crystal, symmetry, system, functional, remark, result
gas-phase silylation reaction In(CH3)3 + SiH2Cl2 → In(SiHCl2)(CH3)2 + CH4, -, -, r2SCAN-D4//ωB97X-D3(BJ), not checked against measurements, H(products) − H(reactants) at 298 K -56.0 kJ mol⁻¹
H_i in a-In-Sn-O (In:Sn = 9:1), -, realization no. 5 of the 153-atom cell, HISS + transition-state theory with r2SCAN prefactors, "a learned potential made the glass; the activation energy is too high, to judge by measurements", log10 of the defect diffusion coefficient in cm²/s for charge state +1 at 100 °C -16.0; log10 of the defect diffusion coefficient in cm²/s for charge state +1 at 200 °C -13.1; log10 of the defect diffusion coefficient in cm²/s for charge state +1 at 300 °C -11.3; log10 of the defect diffusion coefficient in cm²/s for charge state +1 at 400 °C -10.1
Ti2CN, I4_1/amd, H_i migration, r2SCAN+rVV10 on rescaled r2SCAN geometries, not checked against measurements, migration barrier for 3D diffusion without ZPE correction 0.56 eV; activation energy for three-dimensional migration including r2SCAN zero-point energy 0.42 eV
gaseous SiCpCl2, -, name: dichloro(cyclopentadienyl)silicon, ωB97X-D3(BJ), -, smallest silicon–carbon internuclear separation (central atom to ligand) 1.894 Å; maximum Si–C distance (central atom to ligand) 3.531 Å; r(Si-Cl) (center to ligand) 2.057 Å; ∠Cl–Si–Cl 108 deg; ∠Cl–Si–Cp 120 deg